HSE run on V2Hg3O6 [P-1, No. 2], carriers: electrons finished: least vertical distance from the electrons' band to the next, near its edge, in HSE06, up to 5 eV = 0.07 eV
r²SCAN run on PbCs2Si [I4_1/a, No. 88] finished: volume = 43.0 Å³ per atom
Meep, on r2SCAN with the gap of HSE06 run on Ba3Sr2Ge2N6 [C2/m] finished: wire-grid extinction ratio at 193 nm = 53.9 dB, wire-grid transmittance at 193 nm = 28 %
r2SCAN+rVV10 run on NiNb2Te6(001) [C2/m, No. 12], ISPIN = 1 finished: work function = 5.07 eV